M06-SX run on CrIn2SbO8 (Cmmm) finished: largest atomic spin magnetic moment = 1.483 μ_B